DFT-r2SCAN predicts that Y₃CuS (Pnma, No. 62) has a mean Bader effective charge QB of Y of 1.33 e, a mean Bader effective charge QB of Cu of -2.24 e and a mean Bader effective charge QB of S of -1.74 e.

r2SCAN+U predicts that MgNiF₅ (C2/c, No. 15) has a mean Bader effective charge QB of Mg of 1.81 e, a mean Bader effective charge QB of Ni of 1.79 e and a mean Bader effective charge QB of F of -0.72 e.